DFT results

We ran HSE06 on r2SCAN geometries on an O atom (bonded to 2 Ga and 1 Zn; 2.82 Å from the defect) at interstitial H (charge -1; as a hydroxyl; nearest metals In at 2.4 Å, Zn at 2.5 Å, Ga at 2.6 Å, Zn at 2.9 Å and In at 3.0 Å) in InGaZnO4 in the amorphous phase (remark: such values missed their lab check; a learned potential made the glass; the structure isn't a minimum in HSE06; it may ionize in a larger cell; metals trap two of the electrons, and in HSE06 such forms are almost never as stable as charge +1) and found that its ¹⁷O quadrupole coupling C_Q (eQV_zz/h) is 6.08 MHz.
When an O atom (bonded to 3 In and 1 Ga; 3.20 Å from the defect) at interstitial H (charge -1; as a hydroxyl; nearest metals In at 2.7 Å, In at 2.7 Å, Ga at 2.9 Å, In at 3.0 Å and In at 3.0 Å) in amorphous In-Ga-O with In:Ga = 1:1 is calculated with LAK on r2SCAN geometries (remark: such values missed their lab check; a learned potential made the glass; metals trap two of the electrons, and in HSE06 such forms are almost never as stable as charge +1), the ¹⁷O quadrupole coupling C_Q (eQV_zz/h) is 2.91 MHz.